In the lab, Si2N2O (Cmc21) shows a shear modulus of 100 GPa (ceramic, 99.6% dense), a Young's modulus of 222 GPa (ceramic, hot pressed with 5 wt% MgO, 99% dense) and a Poisson's ratio of 0.2 (ceramic, extrapolated to zero porosity, MgO additive, ultrasonic phase comparison).
Q: What does PET-OMAD-S (machine-learned potential) give for sinoite (Si2N2O)?
A: The isotropic shear modulus μ (Hill approximation) is 97.02 GPa, the Young's modulus E in the Hill approximation is 232.2 GPa, the polycrystalline Poisson's ratio ν (Hill average) is 0.196, the isotropic aggregate VP is 9.620 km s⁻¹, the transverse wave speed cT in a polycrystalline solid is 5.913 km s⁻¹ and the Debye temperature derived from elastic moduli is 848.8 K.

Q: What does DFT-PBEsol give for BaAlGeH (P3m1) (+1.6% strain applied along the [0001] axis)?
A: The isotropic shear modulus μ (Hill approximation) is 38.67 GPa, the Young's modulus E in the Hill approximation is 91.98 GPa, the C11 is 126.7 GPa, the C12 is 30.01 GPa and the C13 is 23.65 GPa.